crystal & case & functional & remark & log10(R_Pt(111)/R_SiO2) for uptake at 150 °C \\
\hline
clean (111) surface of platinum in comparison with amorphous SiO2 bearing 4.1 OH per square nanometer & initial uptake of HfCl4 after the inhibitor trimethoxy(propyl)silane (100 Pa; a layer with a one-molecule gap in each cell wherever it stays), partial pressure of the precursor: 10 Pa & transition-state theory on rev-vdW-DF2//r2SCAN+rVV10 (no better than guessing on published processes) & this method missed its lab check on sticking probabilities; first steps on ideal surfaces, not a film's selectivity; one patch of a glass that a learned potential made; the slab has a lower form; this approach missed its lab check on selectivity; uptake on Pt(111) is rough & 0.1 \\